Calculated properties

hydroxylated α-Al2O3(0001), with 15.3 bridging OH per nm², band of the C-C stretch of CH3 bonded to C (mixed with the C-C stretch of C bonded to three C and Ru; skeletal bend at Ru bonded to six C and O; the lower in wavenumber of 2 such; one mode per cell) at the reacting site after the step Ru(dmbd)(CO)3 → Ru(dmbd)(CO)2* + CO (dmbd = 2,3-dimethylbutadiene), 1.4 nm² cell by rev-vdW-DF2 (remark: the product may have lower forms) -> average length of the stretching bonds 1.504 Å
β-Si3N4(0001) (NH2: 6.0 nm⁻², NH: 6.0 nm⁻²), band of the antisymmetric Si-N stretch of N bonded to Hf and two Si (one mode per cell) at the reacting site after the step N-H* + HfCl4 → N-HfCl3* + HCl, 1.5 nm² per periodic cell by DFT-PBEsol (remark: not checked against measurements; the product may have lower forms) -> integrated IR absorption intensity per cell, polarised along the surface normal 48 km/mol